{"formula": "gaseous SiCpMe", "case": "name: (cyclopentadienyl)(methyl)silicon", "xc": "binary-encounter-Bethe (BEB) theory on G0W0 levels//ωB97X-D3(BJ)", "remark": "not checked against measurements", "electron-impact TICS at 10 eV [Å²]": 0.873, "electron-impact TICS at 12 eV [Å²]": 2.14, "electron-impact TICS at 15 eV [Å²]": 4.44, "electron-impact TICS at 20 eV [Å²]": 8.79, "electron-impact TICS at 30 eV [Å²]": 14.7, "electron-impact TICS at 50 eV [Å²]": 19.0}
{"formula": "gaseous FeMe2", "case": "name: dimethyliron", "xc": "binary-encounter-Bethe (BEB) theory on Hartree-Fock orbitals with an ωB97M-V threshold", "remark": "not checked against measurements", "electron-impact TICS at 10 eV [Å²]": 0.151, "electron-impact TICS at 12 eV [Å²]": 0.578}
{"formula": "gaseous Sn(OAc)2", "case": "name: bis(acetato)tin", "xc": "binary-encounter-Bethe (BEB) theory on G0W0 levels//ωB97X-D3(BJ)", "remark": "not checked against measurements", "electron-impact TICS at 10 eV [Å²]": 0.0925, "electron-impact TICS at 12 eV [Å²]": 0.599, "electron-impact TICS at 15 eV [Å²]": 2.16, "electron-impact TICS at 20 eV [Å²]": 6.09, "electron-impact TICS at 30 eV [Å²]": 12.2, "electron-impact TICS at 50 eV [Å²]": 17.7}
{"formula": "gaseous WO2(NMe2)", "case": "name: (dimethylamido)dioxotungsten", "xc": "binary-encounter-Bethe (BEB) theory on G0W0 levels//ωB97X-D3(BJ)", "remark": "not checked against measurements", "electron-impact TICS at 10 eV [Å²]": 0.101, "electron-impact TICS at 12 eV [Å²]": 0.590, "electron-impact TICS at 15 eV [Å²]": 2.11, "electron-impact TICS at 20 eV [Å²]": 5.48, "electron-impact TICS at 30 eV [Å²]": 10.4, "electron-impact TICS at 50 eV [Å²]": 14.7}